Simulation summary

## SrUO4 (R-3m)
M06-SX results
calculated largest gap near E$_{F}$: 4.202 eV
calculated energy gap between occupied and unoccupied states: 4.202 eV

## intermetallic NiAl$_{6}$ (R$\bar{3}$)
DFT-LDA results
density of states N(E) averaged over approximately E$_{F}$ ± 0.2 eV: 0.375 states/eV per atom

## calcium cobalt silicide (CaCo$_{2}$Si$_{2}$) (I4/mmm)
PBEsol+DMFT results
calculated E$_{gap}$: 0.0 eV

## Cs$_{3}$H$_{2}$F (Immm), (001) slab, 19.6 Å film
DFT (r2SCAN) results
surface energy σ: 0.2 J/m^2

## intermetallic Y$_{4}$RuCu$_{2}$Zn (R$\bar{3}$m), substitutional iron impurity at the copper site, 1 in 8
hybrid DFT (HSE06) results
substitution energy: 1.8 eV

## TiVO3 (P21/m), (100) surface, 9.1 Å film
DFT (PBEsol) results
density of states N(E) averaged over approximately E$_{F}$ ± 0.2 eV: 0.485 states/eV per atom
spin polarisation in the vicinity of the Fermi level: 27.17 %
maximum site-projected spin moment: 0.497 μB

## BaSr$_{2}$GaO$_{4}$F (I4/mcm)
ωB97X results
calculated largest gap near E$_{F}$: 10.84 eV
calculated energy gap between occupied and unoccupied states: 10.84 eV

## tantalum ruthenium silicide (TaRu$_{5}$Si$_{4}$) (P4/mmm), (110) slab, 6.2 Å film
HISS results
remark: doubtful: it includes the strain energy of another functional's geometry
surface energy σ: 2.3 J/m^2

## In3AlN4 (R-3m), (11-20) surface, 6.4 Å film
MACE-MPA-0 (machine-learned potential) results
surface energy σ: 1.3 J/m^2

## vanadium cobalt nickel silicide (VCoNi$_{2}$Si$_{5}$) (Imm2)
PET-OMat-S (machine-learned potential) results
formation energy per atom: -0.4 eV per atom

## Sr$_{2}$Cu$_{4}$GeP$_{3}$ (P$\bar{4}$m2), neutral phosphorus vacancy defect (5-fold site), 40-atom cell, from the pure elements
DFT (PBEsol) results
E$_{form}$: 2.8 eV

## intermetallic PdAl$_{2}$ (Fm$\bar{3}$m), substitutional molybdenum impurity at the aluminum site, 1 in 32
MS1 results
density of states N(E) averaged over approximately E$_{F}$ ± 0.4 eV: 0.391 states/eV per atom

## intermetallic WNi$_{8}$ (I4/mmm)
MVS results
density of states N(E) averaged over approximately E$_{F}$ ± 0.2 eV: 1.129 states/eV per atom

## cesium metavanadate (CsVO$_{3}$) (Pbcm)
hybrid DFT (HSE06) results
calculated direct band gap: 4.646 eV

## intermetallic LaRhPd$_{2}$Al$_{4}$ (R$\bar{3}$m), neutral lanthanum vacancy defect, 32-atom cell
DFT (r2SCAN) results
density of states N(E) averaged over approximately E$_{F}$ ± 0.4 eV: 0.423 states/eV per atom

## La2PtPdP2 (P-6m2), neutral H interstitial, 24-atom cell, from the pure elements
PET-OMAD-S (machine-learned potential) results
E$_{form}$: -0.1 eV